Calculated properties

InAu₂Cu₂ (space group C2/m, no. 12); DFT-r2SCAN; V_zz(Au) -5.15 ×10²¹ V/m²; Au quadrupolar asymmetry parameter η_Q 0.41
Pt2ZrIn (space group Pmmn); DFT-r2SCAN; V_zz(Pt) 4.29 ×10²¹ V/m²; Pt quadrupolar asymmetry parameter η_Q 0.18
LaOsRhB2 (space group F222); DFT-r2SCAN; V_zz(Os) 35.2 ×10²¹ V/m²; Os quadrupolar asymmetry parameter η_Q 0.12; modulus of the osmium nuclear quadrupole coupling e²Qq/h 731 MHz; frequency of the uppermost Os NQR line 366 MHz
Au₂NiY₈ (space group C2/m, no. 12); DFT-r2SCAN; V_zz(Au) -21.8 ×10²¹ V/m²; Au quadrupolar asymmetry parameter η_Q 0.57
Ir₂MnNb (space group P4/mmm, no. 123); DFT-r2SCAN; V_zz(Ir) 10.8 ×10²¹ V/m²; Ir quadrupolar asymmetry parameter η_Q 0.05; modulus of the iridium nuclear quadrupole coupling e²Qq/h 212 MHz; frequency of the uppermost Ir NQR line 106 MHz
Pt₂Mg₃Si₂ (space group Pbcm, no. 57); DFT-r2SCAN; V_zz(Pt) 21.1 ×10²¹ V/m²; Pt quadrupolar asymmetry parameter η_Q 0.34
HgLiCsCl₄ (space group P2₁/m, no. 11); r²SCAN+rVV10; V_zz(Li) 0.048 ×10²¹ V/m²
Au₂CaSb (space group Pmmm, no. 47); DFT-r2SCAN; V_zz(Au) 35.9 ×10²¹ V/m²; Au quadrupolar asymmetry parameter η_Q 0.37
Pt6Ga8Al (space group R-3); DFT-r2SCAN; V_zz(Pt) -1.81 ×10²¹ V/m²; Pt quadrupolar asymmetry parameter η_Q 0.24
Ta4Mo3Pt (space group Pmmm); DFT-r2SCAN; V_zz(Pt) 21.7 ×10²¹ V/m²; Pt quadrupolar asymmetry parameter η_Q 0.26
PtNi₂ (space group Pnma, no. 62); DFT-r2SCAN; V_zz(Pt) -4.36 ×10²¹ V/m²; Pt quadrupolar asymmetry parameter η_Q 0.65
AgPtCa₆Sr₂ (space group Fm-3m, no. 225); DFT-r2SCAN; V_zz(Sr) 0.00 ×10²¹ V/m²; V_zz(Ca) -3.97 ×10²¹ V/m²; Ca quadrupolar asymmetry parameter η_Q 0.00; modulus of the calcium nuclear quadrupole coupling e²Qq/h 3.92 MHz; frequency of the uppermost Ca NQR line 0.840 MHz; V_zz(Pt) 0.00 ×10²¹ V/m²